{"compound": "AuCs3I2", "space_group": "P-3m1, no. 164", "method": "r²SCAN+rVV10", "cooling rate of a hot electron by polar phonons [eV/ps]": 0.682, "mass of a hot electron [mₑ]": 0.666, "difference 1/ε∞ − 1/ε0 behind the cooling": 0.1355}